Calculated properties

1. MgLu3C in Pm-3m: vdW-DF-cx average DOS within approximately ±0.2 eV of the Fermi level 1.216 states/eV per atom
2. CaCo$_2$O$_6$ in P$\bar{3}$1m: TASK average DOS within approximately ±0.2 eV of the Fermi level 0.532 states/eV per atom, spin polarization ratio near the Fermi energy -100 %, highest spin moment of any atom 1.227 μB
3. AgY$_4$Ga$_3$ in P4/mmm: MS2 average DOS within approximately ±0.2 eV of the Fermi level 0.558 states/eV per atom
4. YNi$_4$Si in Cmmm: GGA-PBEsol average DOS within approximately ±0.2 eV of the Fermi level 0.606 states/eV per atom
5. RuCu$_5$ in R32: TM average DOS within approximately ±0.2 eV of the Fermi level 0.819 states/eV per atom
6. MnP-type PdSi: MS0 average DOS within approximately ±0.2 eV of the Fermi level 0.261 states/eV per atom
7. PbGe$_2$ in I4$_1$/amd: LDA average DOS within approximately ±0.2 eV of the Fermi level 0.198 states/eV per atom
8. ScRuGa in Cmcm: HSE average DOS within approximately ±0.2 eV of the Fermi level 0.164 states/eV per atom, Voigt–Reuss–Hill shear modulus 64.56 GPa, Hill Young's modulus E$_H$ 158.3 GPa, Poisson's ratio ν$_H$ in the Hill approximation 0.226, polycrystalline P-wave velocity 5.050 km/s, transverse sound velocity v$_t$ of the polycrystalline aggregate 3.003 km/s
9. ordered MoGe$_{0.5}$Si$_{1.5}$ in Amm2: HSE average DOS within approximately ±0.2 eV of the Fermi level 0.054 states/eV per atom
10. AuCu2Sn in Amm2: GGA-PBEsol average DOS within approximately ±0.2 eV of the Fermi level 0.261 states/eV per atom, Voigt–Reuss–Hill shear modulus 23.49 GPa, Hill Young's modulus E$_H$ 66.15 GPa, Poisson's ratio ν$_H$ in the Hill approximation 0.408, polycrystalline P-wave velocity 3.588 km/s, transverse sound velocity v$_t$ of the polycrystalline aggregate 1.414 km/s
11. Mo$_4$C$_3$ in Cmmm: SCAN+rVV10 average DOS within approximately ±0.2 eV of the Fermi level 0.393 states/eV per atom
12. BaCu2BP in I4mm: LDA average DOS within approximately ±0.2 eV of the Fermi level 0.423 states/eV per atom
13. Ti$_3$Cu$_3$SiGe$_2$ in P$\bar{6}$2m: GGA-PBEsol average DOS within approximately ±0.2 eV of the Fermi level 0.749 states/eV per atom, Voigt–Reuss–Hill shear modulus 91.84 GPa, Hill Young's modulus E$_H$ 229.9 GPa, elastic stiffness constant C$_{11}$ 260.0 GPa, elastic stiffness constant C$_{12}$ 89.76 GPa, elastic stiffness constant C$_{13}$ 112.7 GPa
14. Ni$_5$SbTe$_2$ in I4/mmm: rVV10 average DOS within approximately ±0.2 eV of the Fermi level 0.773 states/eV per atom
15. TaHfWMo in F$\bar{4}$3m: r²SCAN average DOS within approximately ±0.2 eV of the Fermi level 1.122 states/eV per atom, mean carrier speed at the Fermi energy 5.667 10⁵ m/s, Drude plasma energy ħω_p averaged over directions 8.068 eV, product of resistivity and electron mean free path, averaged over directions 5.095 10⁻¹⁶ Ω m²
16. Cu$_3$AsTe$_2$Se$_2$ in C2: r²SCAN+D3(BJ)-ATM average DOS within approximately ±0.2 eV of the Fermi level 0.288 states/eV per atom